With DFT-r2SCAN, we obtain for a neutral Pd vacancy (site 3 of 5) in CrPd14Te (P4/mmm) (32-atom cell) an average nearest-neighbor outward relaxation at the defect site of -0.039 Å and a largest displacement magnitude among host-lattice atoms of 0.043 Å.
With DFT-HSE06, we obtain for Ge at the P position in Ag<sub>3</sub>PO<sub>4</sub> (P-1) (1 of 4 replaced) a computed largest eigenvalue gap in the neighborhood of the Fermi level of 1.548 eV and a computed energy of the lowest unoccupied state relative to the highest occupied state of 0.000 eV.
Calculations on L12 CrPt3 (Pm-3m) with AM05 (remark: doubtful: it includes the strain energy of another functional's geometry) yield a formation energy of -0.23 eV per atom.
Calculations on TaAu<sub>2</sub>Cu (P4mm) with rev-vdW-DF2 yield a computed band gap of 0.00 eV.
With HISS, we obtain for ZrVO<sub>4</sub> (P2/c) a computed energy of the lowest unoccupied state relative to the highest occupied state of 3.635 eV and a maximum site-projected spin moment of 0.840 μB.
Calculations on the (11-20) surface plane of LiLuSTe (P3m1) (12.2 Å thin film) with TASK yield an IP of 5.29 eV.
With PBEsol+SOC, we obtain for Si at the O position (6-fold site) in hexagonal La<sub>2</sub>O<sub>3</sub> (P-3m1) (11.1% Si-doped) a total magnetic moment per cell of 1.995 μB, a maximum site-projected spin moment of 0.445 μB and a largest orbital moment magnitude on any atom of 0.010 μB.
Calculations on W<sub>3</sub>Ta<sub>2</sub>NbPt<sub>6</sub> (C2/m) with PET-OMat-S (machine-learned potential) yield a formation energy of -0.43 eV per atom.
With DFT-PBEsol, we obtain for Ca<sub>3</sub>Cu<sub>7</sub>MgZn (R-3m) a formation energy of -0.10 eV per atom.
With vdW-DF3-opt2, we obtain for the (110) surface plane of ScSeS (C2/m) (14.5 Å thin film) an IP of 4.53 eV.
With vdW-DF-cx, we obtain for Ga substituting for B in PdNi2B (Cmcm) (1 in 6) an electronic density of states near the Fermi level (within about 0.4 eV) of 0.781 states/eV per atom.
With DFT-r2SCAN, we obtain for a neutral Mg antisite on the Sn site in MgGa<sub>2</sub>SnN<sub>4</sub> (Pm) (32-atom supercell) an average nearest-neighbor outward relaxation at the defect site of -0.001 Å and a largest displacement magnitude among host-lattice atoms of 0.084 Å.
Calculations on Pt<sub>2</sub>Al (Pnma) with DFT-PBEsol yield a bulk modulus B of 229 GPa.
Calculations on Co at the Li position (site 1 of 3) in Li<sub>7</sub>TaO<sub>6</sub> (R3) (1 of 14 replaced) with AM05 (remark: doubtful: it includes the strain energy of another functional's geometry) yield a substitutional energy of 4.47 eV.
With DFT-r2SCAN, we obtain for the (100) surface plane of FeCo<sub>5</sub>Ni<sub>2</sub> (I4/mmm) (3.5 Å thin film) an electronic density of states near the Fermi level (within about 0.2 eV) of 0.829 states/eV per atom and a maximum site-projected spin moment of 3.218 μB.
Calculations on a neutral Ag interstitial in Sr3NiAg (P-1) (30-atom cell, from the pure elements) with DFT-r2SCAN yield a defect formation enthalpy ΔH<sub>f</sub> of 0.11 eV.
Calculations on a neutral Sc monovacancy in Sc<sub>3</sub>PtGa<sub>5</sub> (P-62m) (27 atoms per supercell, pure elements as reference) with PET-OMat-S (machine-learned potential) yield a defect formation enthalpy ΔH<sub>f</sub> of 2.83 eV.
With DFT-HSE06, we obtain for Al at the Pt position (next to 1 Au, 10 Pt and 1 Sn) in Pt<sub>4</sub>AuSn (P2<sub>1</sub>/m) (1 of 16 replaced) an electronic density of states near the Fermi level (within about 0.4 eV) of 0.314 states/eV per atom.
With DFT-HSE06, we obtain for a (100) film of BaPtGa3 (about 11 Å thick, with In for the outermost Ga) a computed band gap of 0.00 eV.
Calculations on the (11-20) surface plane of NaBeSb (P6<sub>3</sub>/mmc) (4.1 Å thin film) with DFT-r2SCAN yield an electron affinity of 2.56 eV.
Calculations on In<sub>5</sub>Al (Cmmm) with DFT-HSE06 (remark: doubtful: it includes the strain energy of another functional's geometry) yield a formation energy of 0.07 eV per atom.
With DFT-r2SCAN, we obtain for the neutral H interstitial in NbPt<sub>6</sub>Sn (P4/mmm) (32-atom supercell) an electronic density of states near the Fermi level (within about 0.4 eV) of 0.563 states/eV per atom.
With r²SCAN+SOC, we obtain for the (100) surface of SrHfPt (P4/nmm) (7.0 Å film) a vacuum work function of 3.07 eV.
With PET-OMat-S (machine-learned potential), we obtain for Sc<sub>4</sub>RuZnGa<sub>2</sub> (R-3m) a G<sub>Hill</sub> of 46.52 GPa, a polycrystalline Young's modulus (Hill) of 119.7 GPa, a C<sub>11</sub> of 170.1 GPa, a C<sub>12</sub> of 63.17 GPa, a C<sub>13</sub> of 44.28 GPa and a C<sub>33</sub> of 195.4 GPa.